TlDyP2Se6 (No. 4)
functional: r²SCAN+rVV10
first-neighbor distance r(P–Se): 2.13 angstrom
first-neighbor distance r(Dy–Se): 2.95 angstrom
first-neighbor distance r(Tl–Se): 3.22 angstrom